formula, symmetry, theory, result
Ag3F7Ge, Cm, r²SCAN, effective mass of electrons at an angle of 15° to [101] 0.64 mₑ; effective mass of electrons in the plane perpendicular to that direction 0.57 mₑ
Cl6Li2SbTl, R-3, r2SCAN+rVV10, effective mass of electrons in the (001) plane 1.0 mₑ; me* along c 0.98 mₑ